| Formula | Functional | Remark | Activation barrier from the adsorbed reactant [eV] |
|---|---|---|---|
| the reaction TiHBr3* → TiBr3* + H* on Al-terminated γ-TiAl(110) | optB88-vdW//rev-vdW-DF2 | the same calculation in rev-vdW-DF2 missed its lab check | 0.46 |